DFT results

Q: What does GGA-PBE give for PbS2O5 (P21/c) ((001) in-plane biaxial strain of +1%)?
A: The calculated band gap is 3.63 eV.

Q: What does vdW-DF2 give for CuPt (P4/mmm)?
A: The calculated band gap is 0.00 eV.

Task: estimate the GGA-PBE result for CuCdZn2O4 (P3m1).
Answer: calculated band gap 0.00 eV

Q: What does GGA-PBEsol give for Hf2GeSiO8 (Cmmm)?
A: The calculated band gap is 1.58 eV.

Q: What does GGA-PBE give for InGaAl2O6 (Cm) (+3% biaxial strain in the (100) plane)?
A: The calculated band gap is 2.26 eV.

Q: What does GLLB-SC give for TiO2 (titanium dioxide) (P6222)?
A: The calculated band gap is 5.86 eV.
Experiment gives TiO2 (phase not stated) a band gap of 3.2 eV (bulk).

Task: estimate the r²SCAN result for CSi3 (P-4m2) (+0.75% shear deformation between [100] and [001]).
Answer: calculated band gap 0.00 eV

Q: What does HSE06@PBE give for willemite-II silicon nitride (under uniaxial strain of +2.4% in the [001] direction)?
A: The calculated band gap is 5.51 eV.
Experimentally, unstrained Si3N4 (amorphous) has a band gap of 5.0 eV (298 K).

Task: estimate the HSE result for GeSi7 (R3m).
Answer: calculated band gap 1.14 eV

Task: estimate the HSE06@PBE result for CuAu-ordered Ga2PAs (P-4m2) (+0.5% uniaxial strain along [001]).
Answer: calculated band gap 1.83 eV
Measurements on unstrained GaP0.5As0.5 (alloy, F-43m) find a band gap of 2.05 eV.

Q: What does r²SCAN give for LaZn2Pt3 (Cmmm) (under uniaxial strain of +1.6% in the [010] direction)?
A: The calculated band gap is 0.00 eV.

Q: What does GGA-PBEsol give for WMoSi2C4 (P3m1) (+0.5% biaxial strain in the (0001) plane)?
A: The calculated band gap is 0.00 eV.